Simulation summary

Crystal & Space group & System & Theory & Remark & Result \\
\hline
In,Ta-codoped polar orthorhombic HfO₂ (Pca2₁) with 6.25% In and 6.25% Ta on the cation sites & - & zero stress, single Hf₂₈In₂Ta₂O₆₄ SQS, single domain, axis 1 ∥ long axis, axis 3 ∥ P (fluorite reference) & r2SCAN meta-GGA & not checked against measurements & elastic constant C11 360 GPa; elastic constant C22 408 GPa; elastic constant C33 400 GPa; elastic constant C23 132 GPa; elastic constant C13 102 GPa; elastic constant C12 140 GPa \\
Mg-Zr co-doped wurtzite AlN with 16.7% Mg and 16.7% Zr on the cation sites & - & (0001) film, +1% biaxial strain, one Al₃₂Mg₈Zr₈N₄₈ SQS, single-domain & r2SCAN+rVV10 & not checked against measurements & elastic constant C11 296 GPa; elastic constant C12 133 GPa; elastic constant C13 120 GPa; elastic constant C33 208 GPa; elastic constant C44 104 GPa \\
gas-phase dissociative ionization e⁻ + Si(OMe)2 → Si(OMe) + OCH3⁺ (rearranged) + 2 e⁻ & - & - & CCSD(T)//ωB97X-D3(BJ) & not checked against measurements & thermochemical threshold at 0 K 11.97 eV \\
amorphous oxide with a metal composition of In:Ga:Zn = 2:1:1 & - & O atom (bonded to 4 In; to 3 In without the defect; 2.98 Å from the defect) at an O vacancy holding two H (charge +2; as one H on metal and a hydroxyl; the missing O was bonded to 3 In; nearest metals In at 1.9 Å, In at 2.1 Å, In at 2.3 Å, In at 3.1 Å and Ga at 3.3 Å) & LAK on r2SCAN geometries & such values missed their lab check; a learned potential made the glass & C_Q (e²qQ/h) of ¹⁷O 3.25 MHz \\
InGaZnO₄ quenched into the amorphous state at 3 K ps⁻¹ & - & Ga atom (neighbours O at 1.84, 1.85, 1.85 and 1.88 Å; nearest metal Zn at 2.92 Å; 2.62 Å from the defect) at interstitial H (charge 0; as H on metal; nearest metals Zn at 1.7 Å, Ga at 2.1 Å, Ga at 2.6 Å, In at 2.9 Å and In at 3.3 Å) & HSE06 on r2SCAN geometries & a learned potential made the glass; the structure isn't a minimum in HSE06; this form is never the stable one in HSE06 & integrated s spin density within the atom's PAW sphere -0.002 electrons; spin-up minus spin-down p occupancy of the atom's PAW sphere -0.003 electrons; local d spin magnetization in the PAW sphere -0.001 electrons \\
gas-phase dissociative ionization e⁻ + BH3(PMe3) → BH2(PMe3)⁺ + H + 2 e⁻ & - & - & B2GP-PLYP-D3(BJ)//ωB97X-D3(BJ) & not checked against measurements & thermochemical threshold at 0 K 9.58 eV \\
Ta-decorated (213̄1) twin boundary in hcp Ru & - & most stable solute configuration, Γ = 1/0.93 atoms/nm² & r2SCAN meta-GGA & - & distance from the Ta solute to the nearest Ru atom 2.53 angstrom; Bader charge of the tantalum solute 1.42 e; Hirshfeld spin moment of the Ta solute 0.00 μB; Ta solute Voronoi volume 16.4 Å³ \\
gas-phase reaction Zr(NMe2)4(NH3) → Zr(NMe2)4 + NH3 & - & - & a collision-limit estimate on r2SCAN-D4//PBE0-D3(BJ) & not checked against measurements; at the collision or kT/h limit & common logarithm of an upper bound on the high-pressure-limit rate constant in s⁻¹ at 200 °C 13.0 \\
gaseous ZnBr⁺ & - & singlet, cation of: zinc monobromide & ωB97X-D3(BJ) & - & stockholder (Hirshfeld) charge on Zn 0.98 e; stockholder (Hirshfeld) charge on Br 0.02 e \\
gaseous Cr(iPr-amd)3 & - & iPr-amd: N,N'-diisopropylacetamidinato & PBE0-D3(BJ) & - & shortest centre–ligand Cr–N bond length 2.040 angstrom; max. Cr-N bond length (central atom to ligand) 2.077 angstrom; q(Cr) of the central atom, IAO 1.34 e; atoms-in-molecules (AIM) charge of the central Cr atom 1.78 e \\
free-standing (101) slab of tetragonal (P42/nmc) Hf₀.₅Zr₀.₅O₂ with 5 cation layers & - & indexed with a = 3.6 Å, b = 3.6 Å, c = 5.2 Å, alternating Hf/Zr layers, coverage of 1 HF per 45 Å² surface cell on each side & r2SCAN+rVV10 & not checked against measurements; sensitive to the arrangement of H & expansion (+) or contraction (−) of the 1–2 cation layer spacing relative to bulk (numbering starts at the face with the higher vacuum level) -1.0 %; expansion (+) or contraction (−) of the 2–3 cation layer spacing relative to bulk (numbering starts at the face with the higher vacuum level) 0.1 %; expansion (+) or contraction (−) of the 3–4 cation layer spacing relative to bulk (numbering starts at the face with the higher vacuum level) 0.0 %; expansion (+) or contraction (−) of the 4–5 cation layer spacing relative to bulk (numbering starts at the face with the higher vacuum level) -0.6 % \\
non-crystalline In-Zn oxide of metal composition In:Zn = 1:3 & - & O atom (of a hydroxyl; neighbours Zn at 2.03 Å (which has 4 O), Zn at 2.04 Å (4 O), Zn at 2.09 Å (4 O); H at 1.003 Å; 1.0 Å from the defect) at interstitial H (charge +1; as a hydroxyl; nearest metals Zn at 2.3 Å, Zn at 2.4 Å, Zn at 2.4 Å, Zn at 2.6 Å and Zn at 2.6 Å) & LAK with a full core hole on r2SCAN geometries & such values missed their lab check; a learned potential made the glass & O K-edge absorption onset shift relative to the same atom without the defect 1.90 eV; ΔE_centroid (O K-edge XAS, relative to the same atom without the defect) 1.23 eV \\
an isolated pair of neutral B and Lu atoms & - & lowest electronic state found, classical scattering by the repulsive part of the potential, by centre-of-mass energy & scalar-relativistic LDA & not checked against measurements & momentum-transfer cross section at 100 eV 2.43 Å²; momentum-transfer cross section at 300 eV 1.43 Å²; momentum-transfer cross section at 1000 eV 0.689 Å²; momentum-transfer cross section at 3000 eV 0.315 Å² \\
V_Si on the Si/Ti-terminated (010) surface of FeB-type TiSi & - & ideal bulk-truncated surface & r2SCAN + transition-state theory with r2SCAN vibrations & this method missed its lab check on pure metals' adatoms; uses lower magnetic states in which it wasn't relaxed; this ideal face wouldn't be stable in equilibrium & log10 of the defect diffusion coefficient along [001] in cm²/s at 300 °C -21.7; base-10 logarithm of the surface mass-transport coefficient δD in cm³ s⁻¹ in the [001] direction at 100 °C, stoichiometric material -58.5; base-10 logarithm of the surface mass-transport coefficient δD in cm³ s⁻¹ in the [001] direction at 300 °C, stoichiometric material -41.0; base-10 logarithm of the surface mass-transport coefficient δD in cm³ s⁻¹ in the [001] direction at 400 °C, stoichiometric material -36.2 \\
wurtzite InN & P6₃mc, No. 186 & Mg interstitial defect (Mgᵢ) & r2SCAN with HSE06 band edges & a further charge may be stable; a lower state may be missing; this method missed its lab check & max. stable charge state q 2 e; lowest value of q among the stable charge states 0.00 e \\
NiAl & Pm3̄m, No. 221 & step (edge ∥ [011]) on the (100) surface (Al termination), unreconstructed, one layer high, from the vicinal (5 -1 1) surface with terraces 10.1 Å wide, second lowest-energy edge termination in PBEsol at midway chemical potentials, whose least coordinated atom is Al with 6 neighbours, stoichiometric & r2SCAN+rVV10 on rescaled PBEsol geometries & such dipoles came out smaller than the few measured ones & step dipole moment per repeat unit (positive when it reduces the work function) 0.050 D \\
ZrSi & Cmcm, No. 63 & Si interstitial (Siᵢ) & PBEsol + transition-state theory with r2SCAN vibrations & the same calculation in r2SCAN missed its lab check on diffusion in compounds; a lower path may exist & base-10 logarithm of the b-axis defect diffusivity in cm²/s at 300 °C -23.5 \\
borophosphosilicate glass with three B and two P to 14 Si (modelled as Si28B6P4O75) & - & reaction B-O + HCl → B-Cl + H-O of one molecule with one B-O bond, at one 1.37 Å bond picked for a low transition state, with the attacked B bonded to 3 O, and the leaving O to 1 B and 1 Si at an angle of 127° to the bond & r2SCAN+rVV10 & this method missed its lab check on reaction energies; the glass is a bond-switching model; the attacked bond doesn't fully break & reaction energy relative to the gas-phase molecule and the pristine glass (negative = exothermic) 0.04 eV \\
indium-doped wurtzite Al₀.₆₇Sc₀.₃₃N (2.08% of cation sites) & - & 0 GPa, Al₃₁Sc₁₆InN₄₈ quasirandom supercell, single configuration & HSE06 hybrid DFT & - & static relative permittivity εr normal to c at constant strain 9.30; static dielectric constant along c at fixed strain 12.75 \\
diamond cubic Si & Fd-3m & interstitial C, charge -1, spin 1/2, about Cs symmetry, nucleus: Si with 4 Si at 2.37 to 2.44 Å, 3.36 Å from the atom with the most spin & HSE06 hybrid DFT & the isotropic part lacks core polarization & ²⁹Si a_iso -61.4 MHz; b(²⁹Si) (A∥ = a + 2b) 2.50 MHz \\
gas-phase EI fragmentation Ni(NH₃) + e⁻ → [NH₃]⁺ + Ni + 2e⁻ & - & - & PBE0-D3(BJ)//ωB97X-D3(BJ) & not checked against measurements; a ground state's spin is unsure & thermochemical threshold at 0 K 10.70 eV \\
an O vacancy near the interface of amorphous HfO2 on amorphous InGa3Zn2O8 & - & 0.7 Å into the amorphous InGa3Zn2O8 from interface 1, at a site bonded to 1 Ga + 1 Hf + 1 Zn, Fermi level at the VBM of amorphous InGa3Zn2O8, against O2 molecules & r2SCAN meta-GGA & one site in one model; a nearby site is lower; a lower state of another sort isn't counted; not converged with the cell's size; a lower structure may be missing; not checked against measurements & defect formation energy in charge state +2 -0.85 eV \\
amorphous oxide with a metal composition of In:Ga:Zn = 2:1:2 & - & O atom (neighbours Ga at 1.91 Å (which has 5 O), In at 2.04 Å (5 O), In at 2.19 Å (6 O); 3.23 Å from the defect) at an O vacancy holding one H (charge -1; as H on metal; the missing O was bonded to 3 In; nearest metals In at 2.1 Å, In at 2.1 Å, In at 2.2 Å, Ga at 3.3 Å and In at 3.3 Å) & HSE06 ΔSCF on r2SCAN geometries & not checked against measurements; a learned potential made the glass; metals trap two of the electrons, and in HSE06 such forms are almost never as stable as charge +1; without the cell's charged background, about 0.2 eV higher per unit of positive charge & core-electron binding energy shift ΔCEBE of O 1s from the O mean in the defect-free film -0.93 eV \\
IrAl & Pm3̄m, No. 221 & free-standing (110) nanofilm (thickness 2.96 nm), number of atomic layers: 14, T: 300 K, transport axis: [001] & r2SCAN meta-GGA & not checked against measurements & ballistic Landauer conductance per width 15.9 G₀/nm; G_ballistic/A 0.415 ×10¹⁵ S/m²; ballistic conductance per area normalized to the bulk value 1.29; conductivity normalised by its bulk value at the same constant τ 1.05 \\
SiO₂ on Si₀.₇₅Ge₀.₂₅(001) with the in-plane lattice parameter of the Si₀.₇₅Ge₀.₂₅ fixed to that of Si & - & Si dangling bond (backed by two Si and one Ge, a model of the Pb1 centre) near the interface, 1.0 Å into the Si0.75Ge0.25 from interface 1, total charge 0, reaction: Si• + HF → Si-F + H & RPBE & one path at one site in one model; an end point may not be fully relaxed; not checked against measurements & energy of the final state with respect to the neutral dangling bond plus free HF 0.98 eV; reaction energy ΔEr with non-interacting reactants and non-interacting products 0.88 eV \\
SiO₂ (amorphous, surface OH: 4.1 nm⁻²) & - & band of the O-H stretch of weakly hydrogen-bonded OH bonded to Si (one mode per cell) at the reacting site after the step O-H* + SiH2I2 → O-SiH2I* + HI, 1.5 nm² supercell & r2SCAN+rVV10 & such values missed their lab check in r2SCAN+rVV10; one small patch, and a learned potential made the glass; the product may have lower forms; rough for a hydrogen-bonded group & 0→1 transition wavenumber (Morse oscillator estimate) 3416 cm-1 \\
NH₃-mediated Ge–Si bond hydrolysis in GeH₂(SiH₃)–SiH₃ (SiGe cluster model) in water & - & direct reaction in 1 M etchant without forming an adduct, 3 extra explicit solvent waters & ωB97M-V/C-PCM//B3LYP-D4 & this method missed its lab check; no saddle was found, so a constrained structure stands in for it & G_rel(TS1) for Ge-O formation, Ge-Si scission and H transfer (T = 25 °C, separated reactants = 0) 161.9 kJ/mol \\
wurtzite CoO(0001) with 5.7 bridging OH per nm² (a model of cobalt's native oxide) & - & reaction MoCl5 → MoCl4* + Cl* at a full inhibitor layer of aniline (bound by aniline + OH* → C6H6N* + H2O; 3.6 per nm²), 1.40 nm² cell, gas at 10 Pa & transition-state theory on optB88-vdW//r2SCAN+rVV10 & not checked against measurements; from a constrained structure, not a true saddle; its electronic state is in doubt; the adsorbed precursor is ionized, so this holds only at about one per cell; the rate leaves out the wait in a deeper state, so may be far too fast; the top may be a constrained point on the way into the layer; this method nearly closes the oxide's gap; with estimated vibrations & Arrhenius Ea of the reaction from the adsorbed state at 400 °C 0.63 eV; log10(k/s⁻¹) from the adsorbed state at 400 °C 7.8; log10 of forward reaction events per site per second at 400 °C, disregarding the reverse reaction 4.1 \\
2H-MoS2 & P63/mmc & Sb on S's site & HSE06 hybrid DFT & - & nearest-neighbor Sb-Mo distance (charge state -1) 2.69 angstrom; displacement of Sb from the lattice site in charge state -1 0.35 angstrom \\
bare Ir(111) & - & Cl atom (in ClMoO2; bonded to Mo) of the adsorbed product of the step MoO2Cl2 → MoO2Cl* + Cl*, coverage 0.98 per nm² & r2SCAN on r2SCAN+rVV10 geometries & the product may have lower forms & Bader effective charge of chlorine in the ground state -0.49 e; q_Bader(Cl) with the core hole (hole charge included) 0.05 e; Bader electrons gained by the adsorbate upon core-hole creation (overestimates the charge transfer) 0.74 \\
P4mm BaTiO₃(001) slab between two SrO-terminated SrRuO₃(001) electrodes held at the same potential & - & monodomain ferroelectric of 17 cation planes with TiO₂ terminations, biaxially strained by -0.6%, cubic-perovskite-type SrRuO₃ epitaxially strained to it, atomically sharp interfaces, planes counted from the interface with negative bound polarization charge & r2SCAN+rVV10 & not checked against measurements & N(EF) in cation plane 13 0.00012 per eV per cation; N(EF) in cation plane 14 1.7e-05 per eV per cation; N(EF) in cation plane 15 0.0021 per eV per cation; N(EF) in cation plane 16 0.0011 per eV per cation; N(EF) in cation plane 17 0.046 per eV per cation \\
anatase TiO₂ & I4₁/amd, No. 141 & Sr atom occupying a Ti lattice site (Sr(Ti)) & r2SCAN with HSE06 band edges & a further charge may be stable & max. stable charge state q 0.00 e; lowest value of q among the stable charge states -2 e \\